Simulation summary

Task: estimate the r2SCAN result for HfTi₂N₃ (Immm).
Answer: volume 10 Å³ per atom

Q: What does r2SCAN give for the (211) surface of Ru2AlGe (Fm-3m)?
A: The surface energy is 2.2 J/m².

Task: estimate the r2SCAN result for Be₂SiP₂Se (I4̄m2).
Answer: volume 17 Å³ per atom

Q: What does Boltzmann equation in r2SCAN give for BaCu₂O₄ (Cmmm) (temperature: 300)?
A: The mean lattice thermal conductivity at 300 K by the Boltzmann equation in r2SCAN is 12.31 W/(m K), the lattice thermal conductivity in r2SCAN at 300 K in the worst direction is 4.25 W/(m K), the ratio of the lattice thermal conductivity in r2SCAN at 300 K in the best direction to that in the worst is 6.3, the mean width of the phonons, as a share of their frequency, in r2SCAN at 300 K is 1.4 % and the share of the lattice thermal conductivity that is tunnelling between modes at 300 K by the Boltzmann equation in r2SCAN is 2.20 %.

Q: What does HSE06 give for molybdenum trioxide (Pbcm) (wavelength: 193)?
A: The refractive index at 193 nm on HSE06's bands is 1.81 and the birefringence at 193 nm on HSE06's bands is 0.746.

Q: What does r2SCAN give for Ba₄Pt₃Si₁₆P₄ (P4̄3n)?
A: The theoretical band gap is 0.3 eV.

Q: What does an independent-particle absorption spectrum (r2SCAN, shifted to HSE06's gap) give for BaLu₂O₄ (Pnma)?
A: The refractive index at 589 nm, if that lies below the direct gap is 2.00, the theoretical height of the onset of absorption above the band gap is 0.67 eV, the birefringence at 589 nm is 0.025 and the refractive index at 589 nm is 2.00.

Q: What does PBEsol give for the (031) surface of Cr5C4N (Amm2) (no spin)?
A: The surface energy is 3.8 J/m².

Task: estimate the r2SCAN result for the Na₂SrS₂ (0001) surface (P3̄m1).
Answer: surface energy 0.3 J/m²

Q: What does HSE06 give for ordered Cd₀.₅Zn₀.₅Br₂ (I4₁cd)?
A: The theoretical band gap is 4.1 eV.

Task: estimate the r2SCAN result for HfPd2Ag3 (P4/mmm).
Answer: phonon-limited resistivity at 300 K along the best direction in r2SCAN 11.80 μΩ cm, ratio of the highest to the lowest resistivity by direction in r2SCAN 2.53, phonon-limited resistivity at 77 K by Ziman's formula in r2SCAN 2.88 μΩ cm, rise of the phonon-limited resistivity with temperature at 300 K in r2SCAN 0.348 % per K, Drude lifetime of the electrons at 300 K in r2SCAN 21.9 fs and plasma energy in r2SCAN 3.89 eV

Q: What does r2SCAN give for CoFe2Se2S (Pmmn)?
A: The shear modulus is 16 GPa and the Young's modulus is 37 GPa.